Computed values

r²SCAN predicts that the (100) surface plane of orthorhombic VOTe (Cmmm, No. 65) (film 12.8 angstroms in thickness) has a magnetic moment of 0.4 Bohr magnetons per atom.
LDA predicts that the (001) surface plane of orthorhombic Co3Ir2 (Immm, No. 71) (film 12.9 angstroms in thickness) has a magnetic moment of 1.0 Bohr magnetons per atom.
GGA-PBE predicts that NiPt (R-3m) has a magnetic moment of 0.5 Bohr magnetons per atom. In the lab, NiPt (disordered, Fm-3m) shows a saturation moment per atom of 0.25 μB (disordered, vibrating sample magnetometer).
GGA-PBEsol gives the (010) surface plane of orthorhombic YGdGe2 (Amm2, No. 38) (film 4.3 angstroms in thickness) a magnetic moment of 2.0 Bohr magnetons per atom.
GGA-PBE gives the (0001) surface plane of hexagonal Zn3Mn (P6_3/mmc, No. 194) (film 4.3 angstroms in thickness) a magnetic moment of 0.8 Bohr magnetons per atom.
WC predicts that the (111) surface plane of L12 FeNi3 (film 10.2 angstroms in thickness) has a magnetic moment of 1.2 Bohr magnetons per atom.
GGA-PBEsol gives orthorhombic TaVO4 (Cmmm, No. 65) a magnetic moment of 0.3 Bohr magnetons per atom.
GGA-PBE gives the (110) surface plane of tetragonal RuCo (P4/mmm, No. 123) (film 3.6 angstroms in thickness) (remark: doubtful) a magnetic moment of 0.7 Bohr magnetons per atom.
GGA-PBEsol gives the (110) surface plane of full-Heusler AlFeCo2 (film 4.0 angstroms in thickness) a magnetic moment of 1.2 Bohr magnetons per atom.
LDA (VWN) gives hexagonal CoRh (P-6m2, No. 187) a magnetic moment of 1.1 Bohr magnetons per atom.
r²SCAN predicts that the (100) surface plane of B-phase VO2 (film 17.2 angstroms in thickness) has a magnetic moment of 0.3 Bohr magnetons per atom.
GGA-PBE gives the (11-20) surface plane of rhombohedral ZnMnTe2 (R3m, No. 160) (film 8.7 angstroms in thickness) (remark: not the ground state) a magnetic moment of 1.2 Bohr magnetons per atom.
GGA-PBEsol predicts that fcc Fe (Fm-3m) (remark: not the ground state) has a magnetic moment of 0.9 Bohr magnetons per atom. Measurements on Fe (fcc, Fm-3m) find a saturation moment per atom of 2.5 μB (film, metastable fcc, epitaxial, high-spin, lattice constant 3.65 A).
r²SCAN gives a thin film exposing the (111) face of Au (t ≈ 7 Å, outermost Au atoms replaced with Ni) a magnetic moment of 0.6 Bohr magnetons per atom.
MS2 predicts that trigonal PdCuAgCo (P3m1, No. 156) has a magnetic moment of 0.5 Bohr magnetons per atom.
GGA-PBEsol gives the (0001) surface of C40 VSi2 (P6422) (6.3 Å film) a magnetic moment of 0.3 Bohr magnetons per atom.